At the PBEsol level, orthorhombic Bi3Nb4Zr4Sb (Amm2) (remark: doubtful: the cell and its end members may not have kept one structure) shows a mixing enthalpy with respect to I4/mmm ZrNbSb and I4/mmm ZrNbBi of 4.61 meV per atom.